r²SCAN-D4//ωB97X-D3(BJ) run on Ir(CO)⁺ + SiH3 + 2e⁻ channel in electron ionization of gas-phase Ir(SiH3)(CO) (remark: not checked against measurements; includes a large, rough spin-orbit shift) finished: thermodynamic energy threshold E_thr at 0 K = 11.58 eV
B3LYP-D4/C-PCM run on first intermediate in the aqueous cleavage of the Ge-Ge bond of Ge(GeH3)(OH)2-GeH3 (a cluster model of germanium) by water (helped by ethylenediamine), 3 further explicit waters, etchant at 1 mol/L, associative path; at this point: adduct finished: Ge–Ge distance to the leaving group = 2.444 Å